First-principles data

Compound	Space group	Theory	Result
C13H13BrN2O4	P-1	r2SCAN+rVV10	electron mass (at 15° from [01−1]) 18 m_e; electron mass (at 16° from [1−1−1]) 44 m_e
LiCe2Br6	C2/m	r2SCAN+rVV10	electron mass (along b) 9.8 m_e
Rb$_2$Cd$_2$Po$_2$S	C2/m	r2SCAN+rVV10	electron mass (along b) 0.14 m_e; electron mass (normal to the bc plane) 0.16 m_e; electron mass (along c) 0.23 m_e
KMgAuSe$_2$	Cmme	r2SCAN+rVV10	electron mass (along c) 0.31 m_e; electron mass (along b) 0.34 m_e; electron mass (along a) 0.49 m_e
BiGaO3	R-3	r2SCAN+rVV10	electron mass (in the ab plane) 0.88 m_e; electron mass (along c) 2.0 m_e
Na$_2$HfBr$_6$	P$\bar{3}$1m	r2SCAN+rVV10	electron mass (in the ab plane) 2.8 m_e; electron mass (along c) 10 m_e
RbBaUSe$_4$	I4mm	r2SCAN+rVV10	electron mass (in the ab plane) 2.5 m_e; electron mass (along c) 43 m_e
Tl$_2$Np$_2$O$_7$	C2/m	r2SCAN meta-GGA	electron mass (along a) 1.6 m_e; electron mass (along b) 3.4 m_e
Ba4CaZr5O15	I-42m	r2SCAN meta-GGA	electron mass (in the ab plane) 0.68 m_e; electron mass (along c) 0.81 m_e
KCeMnWO$_6$	R3m	r2SCAN+U	electron mass (in the ab plane) 6.4 m_e; electron mass (along c) 7.2 m_e
C$_{24}$H$_{18}$N$_6$O$_2$	P$\bar{1}$	r2SCAN+rVV10	electron mass (at 8° from [110]) 1.9 m_e; electron mass (at 19° from [1−10]) 4.4 m_e
CsK$_2$Ca$_2$Cl$_7$	I4/mmm	r2SCAN+rVV10	electron mass (in the ab plane) 0.47 m_e; electron mass (along c) 0.50 m_e
LaGdV$_2$O$_8$	I$\bar{4}$m2	r2SCAN meta-GGA	electron mass (in the ab plane) 1.4 m_e; electron mass (along c) 1.0 m_e
CaMnFeF$_6$	P4$_2$nm	r2SCAN+U	electron mass (in the ab plane) 0.59 m_e; electron mass (along c) 0.53 m_e
BaCuPuSe$_3$	Cmcm	r2SCAN+rVV10	electron mass (along c) 2.4 m_e; electron mass (along a) 9.7 m_e
Rb2NaTiCl6	C2/m	r2SCAN+U+rVV10	electron mass (along b) 3.8 m_e
CaP$_3$	C2/m	r2SCAN meta-GGA	electron mass (at 7° from a) 0.19 m_e; electron mass (along b) 0.48 m_e; electron mass (at 7° from the normal to the ab plane) 1.1 m_e
K$_3$Ca$_2$RhO$_6$	C2/m	r2SCAN meta-GGA	electron mass (along a) 3.0 m_e; electron mass (along b) 14 m_e
BaVN$_2$	Cmce	r2SCAN meta-GGA	electron mass (along a) 1.4 m_e; electron mass (along c) 3.6 m_e; electron mass (along b) 6.9 m_e
TlHgScBr$_6$	P312	r2SCAN+rVV10	electron mass (in the ab plane) 0.87 m_e; electron mass (along c) 7.8 m_e
CuAs$_2$O$_6$	C2/m	r2SCAN meta-GGA	electron mass (along b) 2.1 m_e; electron mass (at 31° from the normal to the ab plane) 3.9 m_e; electron mass (at 31° from a) 15 m_e
K$_2$NbBr$_2$Cl$_4$	C2/m	r2SCAN+rVV10	electron mass (at 7° from a) 1.8 m_e; electron mass (along b) 2.2 m_e; electron mass (at 7° from the normal to the ab plane) 4.1 m_e
Sn3SbF9	Pbcm	r2SCAN meta-GGA	electron mass (along c) 0.66 m_e; electron mass (along a) 1.3 m_e; electron mass (along b) 1.5 m_e
AgAlSnTe$_4$	I$\bar{4}$	r2SCAN+rVV10	electron mass (in the ab plane) 0.48 m_e; electron mass (along c) 0.30 m_e
NaPbInF6	P42nm	r2SCAN meta-GGA	electron mass (in the ab plane) 1.1 m_e; electron mass (along c) 4.2 m_e
FrTcF$_6$	R$\bar{3}$m	r2SCAN meta-GGA	electron mass (in the ab plane) 13 m_e; electron mass (along c) 15 m_e
BaCa$_4$Cu$_2$N$_4$	P4/ncc	r2SCAN meta-GGA	electron mass (in the ab plane) 0.81 m_e; electron mass (along c) 0.82 m_e
β-LaSc$_3$(BO$_3$)$_4$	R32	r2SCAN meta-GGA	electron mass (along c) 46 m_e
SrAu$_2$SiSe$_4$	I222	r2SCAN+rVV10	electron mass (along a) 0.21 m_e; electron mass (along c) 0.29 m_e; electron mass (along b) 0.31 m_e
La2SbO5F	P21/c	r2SCAN meta-GGA	electron mass (at 16° from the normal to the bc plane) 0.93 m_e; electron mass (along b) 1.2 m_e; electron mass (at 16° from c) 1.5 m_e
CsAc2(IO6)(O2)	P2/m	r2SCAN meta-GGA	electron mass (along b) 0.49 m_e; electron mass (at 17° from the normal to the bc plane) 0.82 m_e; electron mass (at 17° from c) 2.5 m_e
C$_{10}$H$_8$Cl$_4$N$_2$Zn	P$\bar{1}$	r2SCAN+rVV10	electron mass (at 13° from b) 3.8 m_e; electron mass (at 14° from the normal to the bc plane) 11 m_e